## free-standing (101) slab of polar orthorhombic (Pca21) Hf0.5Zr0.5O2 with 12 cation layers, polar axis c, Hf and Zr in alternate planes, 1×2 cell, with 1 × (O²⁻ added on the positive face and O²⁻ taken off on the negative face) per 74 Å² cell
r2SCAN+rVV10 results
remark: not checked against measurements
bulk-normalized polar displacement at the slab center (component along the bulk polarization): 106 %
absolute in-plane polar displacement of the cations with respect to the anions at mid-film: 0.217 Å
mid-film polar displacement δz (cations relative to anions, z toward the positive face): 0.218 Å

## wurtzite GaN with Ca on 4.17% of the cation sites and Si on 4.17% of the cation sites, stress-free, one quasi-random Ga44Ca2Si2N48 cell
r2SCAN+rVV10 results
remark: this method missed its lab check
ε∞ perpendicular to c: 5.37
out-of-plane optical dielectric constant (parallel to c): 5.52

## (0001) surface of wurtzite CoO bearing 5.7 bridging OH groups per square nanometre, representing cobalt native oxide, reaction OH* + Hacac → acac* + H2O (Hacac = acetylacetone (enol)), 1.40 nm² cell
r2SCAN+rVV10 results
remark: not checked against measurements
reaction energy from the separated reactants to the adsorbed products: -1.67 eV
net reaction energy with reactants and products at infinite separation: -0.71 eV
reaction energy for desorption of the gaseous product: 0.96 eV

## amorphous SiO2 with 4.1 OH/nm², reaction PH2(tBu) → C4H10P* + H* (by P-H scission, with the H going to the surface's O, opening one of the surface's Si-O bonds; PH2(tBu) = (tert-butyl)phosphine), 1.45 nm² cell
HSE06-D3(BJ)//r2SCAN+rVV10 results
remark: r2SCAN+rVV10 missed its lab check on barriers; a lower path may exist; one patch of a glass that a learned potential made; the slab has a lower form
ΔE‡ (from the adsorbed state): 2.55 eV
apparent activation energy relative to the separated reactants: 1.57 eV

## amorphous HfO2 with 6.7 OH/nm², reaction O-[C6H11]* + HfCl4 → O-HfCl3* + [C6H11]Cl at a full inhibitor layer of 3-hexyne (bound by hexyne + H* → C6H11*; 2.5 per nm²), 1.19 nm² cell, gas at 10 Pa
transition-state theory on r2SCAN+rVV10 results
remark: not checked against measurements; from a constrained structure, not a true saddle; one patch of a glass that a learned potential made; the separated products may be too high; with estimated vibrations
log10 of the site-normalised net rate (s⁻¹) at 150 °C, parallel reactions not considered: -12.0
log10 of the site-normalised net rate (s⁻¹) at 250 °C, parallel reactions not considered: -7.2
log10 of the site-normalised net rate (s⁻¹) at 350 °C, parallel reactions not considered: -5.0

## a-In-Ga-O (cation ratio In:Ga = 3:1), Ga atom (bonded to 4 O at 1.80 to 1.92 Å) (the higher in coupling of 2 such), defect-free, quenched sample 3
r2SCAN with semicore states results
remark: such values missed their lab check; a learned potential made the glass
⁷¹Ga C_Q: 22.7 MHz

## supported Cu_5 cluster on bare TaC(100), lowest form found, unreacted with the surface
RPBE results
remark: the same calculation in r2SCAN+rVV10 missed its lab check
cluster binding energy per atom vs. separated adatoms on the surface (positive = bound): 0.69 eV
energy to remove one atom from the cluster as an isolated adatom: 1.01 eV
formation energy per metal atom (reference: bulk metal): 0.59 eV
average energy per atom needed to remove all atoms of the cluster from the surface to vacuum as free atoms: 2.45 eV
fragmentation energy, N → 3 + 2 atoms, both fragments adsorbed: 0.98 eV

## bare TiN(100), reaction MoCl5 → MoCl4* + Cl* at a full inhibitor layer of CF3COOH (bound by CF3COOH → C2O2F3* + ½ H2; 5.6 per nm²), 1.78 nm² cell
rev-vdW-DF2//r2SCAN+rVV10 results
remark: not checked against measurements; from a constrained structure, not a true saddle
apparent activation energy relative to the separated reactants: 2.76 eV
ΔE‡ (from the adsorbed state): 3.05 eV
increase in TS energy caused by the inhibitor, relative to the uninhibited surface, each at its best site: 7.59 eV

## a-In-Zn-O (cation ratio In:Zn = 1:1), In atom (bonded to 5 O at 2.08 to 2.18 Å), defect-free, quenched sample 2
LAK on r2SCAN geometries results
remark: such values missed their lab check, which had only other elements; a learned potential made the glass; the sign means little, as η is near 1
¹¹⁵In NQCC (C_Q): 181 MHz

## decomposition of adsorbed OC(O)C(O)CC(O)O to adsorbed CC(O)C(O)O and adsorbed CO2 on the Cu(111) surface
harmonic transition-state theory on rev-vdW-DF2 results
remark: this method missed its lab check on barriers
log₁₀ of the forward rate constant kf (s⁻¹) at 200 °C: 6.2
log₁₀ of the forward rate constant kf (s⁻¹) at 300 °C: 7.6
log₁₀ of the forward rate constant kf (s⁻¹) at 400 °C: 8.5
base-10 logarithm of the per-site reverse rate constant in s⁻¹ at 300 °C and unit coverages: 6.2

## scandium-doped tetragonal ZrO2 (P42/nmc), 6.25% of cation sites, with O vacancies on 1.56% (compensating) plus 1.56% (uncompensated) of O sites, stress-free, one quasi-random Zr30Sc2O62 cell
HSE06 on r2SCAN+rVV10 geometries results
remark: the same calculation in r2SCAN+rVV10 missed its lab check
ΔE relative to the polar Pca2_1 phase: 11.4 meV per formula unit

## amorphous InGaZnO_x (In/Ga/Zn molar ratio 1/1/4), mean spectrum of 8 random O atoms, defect-free, quenched sample 4, 1 eV broadening, energy scale calibrated to ZnO's measured peak
LAK with a full core hole on r2SCAN geometries results
remark: such values missed their lab check; a learned potential made the glass
O K-edge absorption onset at a cross section of 0.25 Mb: 531.77 eV
center of mass of the O K-edge XAS spectrum between 528 and 548 eV: 538.39 eV
location of the 1st of 2 maxima in the O K-edge absorption cross-section: 534.8 eV
energy of the 2nd of 2 peaks in the O K-edge XANES: 536.8 eV

## Al(CH3CH(CH2)CH3)(iPr-amd) adsorbed on Al/Co-terminated CoAl(110), iPr-amd: N,N'-diisopropylacetamidinate
rev-vdW-DF2 results
net Bader charge of the adsorbate: 0.39 e
adsorption-induced work function change at a coverage of one adsorbate per 1.6 nm²: -1.10 eV
highest harmonic wavenumber of the adsorbate: 3040 1/cm

## monoclinic ZrO2 (P21/c), Os on Zr's site, net spin 0 μB at charge -2 and 1 μB at charge -3, in a metastable form at charge -2
DD-r2SCAN results
remark: a lower electronic state was found; one charge is never the lowest (negative U); one vibration describes it poorly; from an extrapolated curve; such barriers missed their lab check, and real ones can be far lower
Marcus-theory energy barrier to electron capture, initial charge -2: 0.27 eV

## clean Mo(110) surface, reaction Mo(PhEt)2 → C16H19Mo* + H* (by C-H scission; Mo(PhEt)2 = bis(ethylbenzene)molybdenum) at a full inhibitor layer of 3-hexyne (bound by hexyne → C6H9* + ½ H2; 3.3 per nm²), 1.54 nm² cell
r2SCAN+rVV10 results
net Bader charge of the reacting C atom at the TS: -0.25 e
net Bader charge of the reacting H atom at the TS: -0.14 e

## alpha-Al2O3, vacant oxygen site paired with chlorine at the oxygen position (Va_O–Cl_O), in its lowest form at each charge
DFT-HSE06 results
remark: the pair may not be bound; the supercell may bias an open shell's anisotropy; not checked against measurements
linear strain dependence of the formation energy under in-plane biaxial tension on (001), defect charge +2, Fermi level pinned at the valence band edge: -191 meV/%
dE_f/dε for uniaxial stress ∥ [100] (ε > 0 in tension, q = +2, EF = E_VBM, min. over orientations): -120 meV/%
max ∂E_form/∂ε for [100] uniaxial stress, tension positive, maximum taken over orientations, charge state q = +2, εF = VBM: -29 meV/%